DFT results

compound & space group & system & theory & electron affinity χ [eV] \\
\hline
C4CaO12Zn3 & R32, no. 155 & (11-23)-oriented surface, top layer O (out of 3 O), then half a plane of Zn, C, 2 O, half a plane of O, O, ZnC (out of ZnC2), 3 O, half a plane of O and C, from the bulk band edges & HSE06 & 2.01 \\
AgCoS2 & R-3m, no. 166 & (01-12)-oriented surface, top layer S, then AgCo, from the bulk band edges & r²SCAN & 4.96 \\
GeMgP2 & I-42d, no. 122 & (001)-oriented surface, top layer half a plane of P, then MgGe, from the bulk band edges & HSE06 & 3.80 \\
BaSi2O2N2 & Pbcn & (110) surface, ending in SiN over O, from the bulk band edges & HSE06 & 1.40 \\
Cl18K2Nb6Sr & R-3, no. 148 & (10-11)-oriented surface, top layer Cl, then Sr, from the bulk band edges & HSE06 & 3.81 \\
CuLa3O2S3 & Pnma, no. 62 & (101)-oriented surface, top layer S, then La and S, from the bulk band edges & HSE06 & 3.10 \\
Mn2NbP12 & C2/c, no. 15 & (10-1)-oriented surface, top layer P, then 3 P, from the bulk band edges & r²SCAN & 5.07 \\
KVO2(SO4)·3H2O & P21, no. 4 & (100)-oriented surface, top layer O, then H, 2 O and S, from the bulk band edges & r²SCAN & 4.64 \\
Sr6GaN5 & P63/mcm & (10-11) surface, ending in GaN over Sr, from the bulk band edges & HSE06 & 1.93 \\
SrHgGeSe4 & Ama2 & (100) surface, ending in half a plane of Sr over Se, from the bulk band edges & HSE06 & 2.90 \\
RuPSe & P21/c & (010) surface, ending in PSe over Ru, from the bulk band edges & HSE06 & 4.54 \\
Ba4PtO6 & R-3c & (10-11) surface, ending in Ba over O, from the bulk band edges & r²SCAN & 1.17 \\
CaLa2O6Ti & P21/c, no. 14 & (010)-oriented surface, top layer O, then O and LaO, from the bulk band edges & r²SCAN & 2.33 \\
LaO12Y7 & C2/c, no. 15 & (110)-oriented surface, top layer YO2, then O, from the bulk band edges & HSE06 & -0.22 \\
FO2RbS & P21/m, no. 11 & (10-1)-oriented surface, top layer S, then 2 O, from the bulk band edges & HSE06 & 1.61 \\
Pb2O3 & R-3 & (01-18) surface, ending in half a plane of O over Pb, half a plane of O and Pb, from the bulk band edges & HSE06 & 3.45 \\